IrRhPt10 (I4/mmm); DFT-PBEsol; B0: 296 GPa
Na₂CsNbO₄ (I4̄2m); DFT-r2SCAN; ε(0): 6.5
Cs2TeSOF4 (Cm); DFT-r2SCAN; ρ: 4.207 g/cm³; avg. NN distance rNN: 2.212 Å; lattice parameter a: 11.62 Å; length of lattice vector b: 6.571 Å; c-axis length: 5.355 Å; angle β between the conventional lattice vectors a and c: 91.73 °
Cs₃TlIn₂O₆ (C2/m); DFT-PBEsol; longitudinal acoustic velocity (polycrystalline average): 4.296 km s⁻¹; aggregate shear-wave velocity VS: 2.254 km s⁻¹; ΘD (elastic): 291.5 K
Co₄AgRuAl₄ (P2/m); PBEsol+SOC; net magnetic moment μ: 0.50 μB/atom
Hf₂SiN (Immm); DFT-HSE06; average volume per atom: 15.2 A^3/atom
YV₂Sn₂ (I4/mmm); DFT (LDA); frequency of the lowest Γ-point optical mode (negative values denote imaginary frequencies): 59.41 cm^-1
ZrGeO₄ (Cmmm), uniaxial strain ∥ [100]: -2.25%; DD-r²SCANH; theoretical min. direct gap: 3.888 eV